1. hexagonal NbInCN (space group No. 187): DFT-r2SCAN formation energy 0.0 eV per atom